1. Cu2O(100) with 5.6 bridging OH per nm² (a model of copper's native oxide) versus methylated amorphous SiO2 (a model of SiOCH), with 2.8 Si-CH3 and 1.4 OH per nm², initial uptake of bis(ethylcyclopentadienyl)ruthenium after the inhibitor butylphosphonic acid (100 Pa; a layer with a one-molecule gap in each cell wherever it stays, which leaves SiOCH with none), precursor at 10 Pa: transition-state theory on r2SCAN+rVV10 (no better than guessing on published processes) (remark: this method missed its lab check on sticking probabilities; first steps on ideal surfaces, not a film's selectivity; one patch of a glass that a learned potential made; the slab may have a lower form; this approach missed its lab check on selectivity; uptake on SiOCH may be too high; uptake on oxidised Cu is rough) decades of uptake selectivity, oxidised Cu over SiOCH, at 250 °C -11.8, decades of uptake selectivity, oxidised Cu over SiOCH, at 350 °C -10.6